Sn solute atom at the [001] symmetric tilt Σ5 (210) grain boundary in face-centred cubic Ir, X_Ir substitutional at the GB, distance to GB plane 2.8 Å, one X atom per 0.83 nm²; r²SCAN (remark: this method missed its lab check); solute binding energy relative to a substitutional site in bulk Ir, negative if bound: -0.30 eV